DFT results

## lithium iodide in Fm$\bar{3}$m, no. 225
r²SCAN+D4 results
crystal density: 4.14 g/cm^3
lab value: density 4.06 g/cm³ (activated scintillator)

## F$_6$Fe$_2$Na in C2, no. 5
r²SCAN+U results
enthalpy of formation: -2.67 eV/atom

## BiVO4 in P3121
DFT (PBE) results
computed electronic band gap: 2.66 eV

## LiCu2As2 in I4/mmm
r²SCAN+rVV10 results
crystal density: 5.79 g/cm^3
energy above the lowest-energy combination of other phases: 25 meV atom⁻¹
cohesion energy: 3.43 eV/atom
density of states at the Fermi energy: 0.20 per eV per atom

## CsCl-type FeTi
r2SCAN meta-GGA results
net magnetization: 0.00 Bohr magnetons per atom

## Cu$_2$S$_3$SeY$_2$ in P$\bar{1}$, no. 2, gap: HSE06, wavelength: 589, thickness: 500
r²SCAN+D4 with independent particles and HSE06's gap, at long wavelengths results
static refractive index in the independent-particle approximation: 2.85
zero-frequency birefringence at the independent-particle level: 0.092

## Ge$_9$Li$_{10}$Mn$_8$Ni$_9$ in I$\bar{4}$m2, no. 119
r2SCAN meta-GGA results
enthalpy of formation: -0.35 eV/atom

## Cl$_6$MnRe in R3, no. 146
r²SCAN with spin-orbit coupling in second variation results
orbital moment m$_L$ of the most magnetic atom calculated with r²SCAN: -0.001 Bohr magnetons

## Tl4BaSBr4 in I4/mmm
r2SCAN meta-GGA results
average volume per atom: 36.3 Å3/atom

## CsKPt in Pnma
r2SCAN meta-GGA results
average volume per atom: 35.7 Å3/atom

## VIrSi in Pnma, no spin
r2SCAN meta-GGA results
average volume per atom: 13.6 Å3/atom

## Ga$_3$Ir$_2$Sc$_4$ in P$\bar{3}$m1, no. 164
DFT (PBE) results
net magnetization: 0.00 Bohr magnetons per atom

## Li$_2$MgO$_8$W$_2$ in P$\bar{1}$, no. 2
r2SCAN meta-GGA results
average volume per atom: 10.4 Å3/atom

## F$_4$KO$_2$Re in P$\bar{4}$2$_1$m, no. 113
r²SCAN+rVV10 results
net magnetization: 0.00 Bohr magnetons per atom

## ZrFe2P2 in Pnma, no spin
r2SCAN meta-GGA results
average volume per atom: 12.6 Å3/atom

## Co$_2$O$_5$P in I4$_1$/amd, no. 141
DFT (PBE) results
average volume per atom: 10.9 Å3/atom

## nitrosyl iodide in Pnma, no. 62
HSE06+D3 results
average volume per atom: 26.5 Å3/atom

## Ni$_8$O$_{23}$Sr$_8$ in P1, no. 1
r²SCAN+U results
average volume per atom: 12.4 Å3/atom

## F$_4$O$_4$Si$_3$ in C2, no. 5
r2SCAN meta-GGA results
enthalpy of formation: -3.19 eV/atom

## F$_6$KMoRb$_2$ in Fm$\bar{3}$m, no. 225
DFT (PBE) results
enthalpy of formation: -2.62 eV/atom

## O$_4$RbRh$_2$ in P2/m, no. 10
r2SCAN meta-GGA results
crystal density: 5.50 g/cm^3
energy above the lowest-energy combination of other phases: 51 meV atom⁻¹
cohesion energy: 4.42 eV/atom
density of states at the Fermi energy: 0.40 per eV per atom

## LaCuO2Br in Cmcm
r²SCAN+rVV10 results
crystal density: 5.54 g/cm^3
energy above the lowest-energy combination of other phases: 74 meV atom⁻¹
cohesion energy: 5.35 eV/atom

## AgOs3O9 in P6/mmm
DFT (PBEsol) results
net magnetization: 0.00 Bohr magnetons per atom

## AlClF$_4$In$_2$ in P2, no. 3
r²SCAN+rVV10 results
average volume per atom: 17.1 Å3/atom